Calculated properties

According to r²SCAN, a free-standing 0.61 nm diameter [0001] nanowire of intermetallic Cu2Al3 [P-3m1] (modeled as a periodic Al6Cu4 cell of 10 atoms) (remark: this method missed its lab check on elements' work functions; partly reconstructed from the ideal cut; counted from a Fermi level inside its gap) has an electron work function of 4.28 eV.
At the r²SCAN level, Si at a Σ = 13 (510)[001] symmetric tilt GB in face-centred cubic Al (substitutional at the most compressed Al site, one solute per 1.22 nm²) (remark: this method missed its lab check) shows a ΔE_seg (bulk Al substitutional reference, negative = exothermic segregation) of -0.44 eV.
At the HSE06 on r²SCAN geometries level, an O atom (bonded to 2 In and 1 Ga; 2.80 Å from the defect) at an O vacancy holding two H (charge 0; as two H on metals; the missing O was bonded to 2 In and 1 Ga; nearest metals Ga at 1.9 Å, In at 2.0 Å, In at 2.1 Å, In at 3.4 Å and In at 3.8 Å) in amorphous InGaO_x (In/Ga = 2/1) (remark: such values missed their lab check; a learned potential made the glass; the structure isn't a minimum in HSE06; includes a lasting rearrangement of the glass) shows a C_Q(¹⁷O) of 5.30 MHz.
According to HSE06, the O_i–W_In center in IGZO [P2/m] (ordered cation arrangement, at the In site with 6 O nearest neighbours, mean distance 2.19 Å, net magnetization 0 μB in charge state +3 and 1 μB in charge state +2, metastable structure in charge state +2) (remark: one charge is never the lowest (negative U); such values missed their lab check) has an energy released on relaxing charge state +3 from the equilibrium geometry of charge state +2 to its own of 0.94 eV, a Huang-Rhys parameter for charge state +3, from the relaxed geometry of charge state +2 of 37, a ħω_eff, charge state q = +3, along the +3/+2 configuration coordinate of 20 meV, an energy released on relaxing charge state +2 from the equilibrium geometry of charge state +3 to its own of 1.00 eV, a Huang-Rhys parameter for charge state +2, from the relaxed geometry of charge state +3 of 40 and a ħω_eff, charge state q = +2, along the +3/+2 configuration coordinate of 20 meV.
At the level of a mean-field microkinetic model on optB88-vdW//rev-vdW-DF2 (worse than guessing on published processes), thermal ALD of CuAl2 on Al-terminated θ-CuAl2(001) from Cu(hfac)(cod), then Al(CH3)3 (doses: 10 Pa for 2 s then 100 Pa for 10 s, with 5 s purges, cod: 1,5-cyclooctadiene, hfac: hexafluoroacetylacetonate) (remark: this model missed its lab check; the precursor already loosens a ligand as it lands; the model has no sink for the precursor's carbon, so any that stays limits growth; saturation is unsure, as dense layers rebuild the surface; no growth of CuAl2, with solid Al2O3 favoured; that may be false, as this functional puts deposition too far uphill) shows a net GPC (Al, 100 °C) of 0.00 atoms/nm² and a net GPC (Cu, 100 °C) of 0.00 atoms/nm².
At the PBEsol on HSE06 geometries level, Sr on Ga's site in β-Ga2O3 [C2/m] (charge +2, spin 3/2, on the Ga site with 6 O at a mean 2.00 Å, about Cs symmetry, nucleus: O with 3 Ga at 1.92 to 2.07 Å, 5.18 Å from the atom with the most spin) (remark: a lower, rearranged state exists; a state with opposed spins is lower; the ground state is unsure) shows an isotropic hyperfine interaction with the oxygen-17 nucleus of -17.1 MHz, an axial component of the ¹⁷O hyperfine tensor, (A∥ − A_iso)/2 of -20.2 MHz, a ¹⁷O nuclear quadrupole coupling e²Qq/h of -1.87 MHz and a net spin within the atom's Voronoi cell of 0.388 electrons.
According to rev-vdW-DF2, HCOOH* decomposition to HCOO* and H* on the (211) face of iridium carrying 1.6 acetylacetonate groups per square nanometer (1.82 nm² cell, acac: acetylacetonate) (remark: the layer has a lower arrangement that the search missed; counts from the reactant's rearranged layer; the top may be too high, as its layer is in a higher form than the reactant's; the search may have missed a lower arrangement of the layer) has a length of the breaking O-H bond in the transition state of 1.34 angstrom, an imaginary frequency of the transition state (magnitude, rigid slab) of 630 1/cm, a total net Bader charge of the adsorbed species in the TS geometry of -0.24 e and a ΔE_ZPE‡ for the forward reaction of -0.18 eV.
According to HSE06, the O interstitial near the interfaces of a Hf0.5Zr0.5O2/SiO2/Si(001) gate stack (1.5 Å into the amorphous SiO2 from interface 3, the second interface of SiO2 with Hf0.5Zr0.5O2, bonded to 1 O + 1 Si at charge 0, bonded to 2 Si at charge -2) (remark: one site in one model; one charge is only metastable; not converged with the cell's size; this method missed its lab check) has a (0/-2) charge transition level above the Si VBM of -0.76 eV, an E_CBM(Si) − ε(0/-2) of 1.88 eV, a (0/-2) charge transition level above the VBM of amorphous Hf0.5Zr0.5O2 of 2.53 eV, a separation between the amorphous Hf0.5Zr0.5O2 conduction-band edge and the 0/-2 trap level, EC − Et of 2.78 eV, a (0/-2) charge transition level above the VBM of amorphous SiO2 of 3.08 eV and a separation between the amorphous SiO2 conduction-band edge and the 0/-2 trap level, EC − Et of 4.39 eV.